compound	symmetry	experimental value	theory	remark	result
Ba2Ni3N2	Aea2	-	r2SCAN meta-GGA	the magnetic order is undecided	largest atom-resolved magnetic moment 0.38 μ_B; μ_0M_s 0.10 T; magnitude of the spin polarisation of the Fermi-level density of states 5 %; magnetic energy difference ΔE = E_other − EFM (lowest-energy other order) 0.0 meV per magnetic atom
Na2NiH5	P4/nmm	-	r2SCAN meta-GGA	-	largest atom-resolved magnetic moment 0.39 μ_B; μ_0M_s 0.00 T; magnetic energy difference ΔE = E_other − EFM (lowest-energy other order) -44 meV per magnetic atom
murdochite-type Ni6MnO8	Fm-3m	-	r2SCAN+U	-	largest atom-resolved magnetic moment 2.66 μ_B; magnetic energy difference ΔE = E_other − EFM (lowest-energy other order) -93.3 meV per magnetic atom
Mn-Ga compound MnGa	I41/amd, #141	MnGa (L1_0, P4/mmm): saturation magnetisation = 0.78 T	GGA-PBEsol	-	largest atom-resolved magnetic moment 2.78 μ_B; μ_0M_s 1.23 T; magnitude of the spin polarisation of the Fermi-level density of states 17 %; magnetic energy difference ΔE = E_other − EFM (lowest-energy other order) 29 meV per magnetic atom
nickel oxide Ni6O7	P-1, #2	-	r2SCAN+U	-	largest atom-resolved magnetic moment 1.66 μ_B; μ_0M_s 0.00 T; magnetic energy difference ΔE = E_other − EFM (lowest-energy other order) -53 meV per magnetic atom
copper gallium chromium selenide CuGaCr4Se8	F-43m, #216	-	r2SCAN meta-GGA	the magnetic order is undecided	largest atom-resolved magnetic moment 2.91 μ_B; μ_0M_s 0.48 T; magnitude of the spin polarisation of the Fermi-level density of states 41 %; magnetic energy difference ΔE = E_other − EFM (lowest-energy other order) 3 meV per magnetic atom
Ti-Ni-Be compound Ti2Ni3Be	P63/mmc, #194	-	r2SCAN meta-GGA	-	largest atom-resolved magnetic moment 0.51 μ_B; μ_0M_s 0.27 T; magnitude of the spin polarisation of the Fermi-level density of states 27 %; magnetic energy difference ΔE = E_other − EFM (lowest-energy other order) 17 meV per magnetic atom
RbMnF4·H2O	C2/c, #15	RbMnF4(H2O) (phase not stated): ordered moment = 3.46 μB (powder, for Mn, neutron diffraction)	r2SCAN+U	-	largest atom-resolved magnetic moment 3.28 μ_B; μ_0M_s 0.00 T; magnetic energy difference ΔE = E_other − EFM (lowest-energy other order) -5 meV per magnetic atom
strontium lead manganese sulfide SrPbMnS4	Fdd2, #43	-	r2SCAN+U	-	largest atom-resolved magnetic moment 4.29 μ_B; μ_0M_s 0.00 T; magnetic energy difference ΔE = E_other − EFM (lowest-energy other order) -10 meV per magnetic atom
titanium vanadium oxide Ti2V4O9	P-3c1, #165	-	r2SCAN+U	-	largest atom-resolved magnetic moment 1.85 μ_B; μ_0M_s 0.00 T; magnetic energy difference ΔE = E_other − EFM (lowest-energy other order) -83 meV per magnetic atom
Mg-Ti-Co compound MgTi4Co5	R-3m, #166	-	GGA-PBEsol	-	largest atom-resolved magnetic moment 0.77 μ_B; μ_0M_s 0.24 T; magnitude of the spin polarisation of the Fermi-level density of states 32 %; magnetic energy difference ΔE = E_other − EFM (lowest-energy other order) 5 meV per magnetic atom
cerium iron boride CeFe3B2	Cmmm, #65	-	r2SCAN meta-GGA	-	largest atom-resolved magnetic moment 1.98 μ_B; μ_0M_s 0.46 T; magnitude of the spin polarisation of the Fermi-level density of states 53 %